Computed values

Calculations on a (10-10) film of Sc3RhAl3Sn2 (about 12 Å thick (on the ordered crystal's own axes)) with PBEsol yield a computed band gap of 0.00 eV.

Calculations on a neutral Cd-on-Te antisite (next to 2 Cd and 2 Zn) in Cd4ZnSeTe4 (space group I-4m2) (30-atom cell, from the pure elements) with optB88-vdW (remark: doubtful: it includes the strain energy of another functional's geometry) yield a formation energy of 2.70 eV.

With PBEsol, we obtain for a (10-10) slab of trigonal Y2Pt4InGa (space group P-3m1, #164) (3.8 Å film) a work function of 3.74 eV.

Calculations on the (110) surface of Sc3GaO (space group Cmcm) (12.7 Å film) with HSE06 yield a computed band gap of 0.00 eV.